Simulation summary

Task: estimate the r2SCAN meta-GGA result for Sr4Ti2MoRuO12 [#139].
Answer: ΔE_mix vs. P4/mmm Sr2TiRuO6 and P4/mmm Sr2TiMoO6 -52.08 meV/atom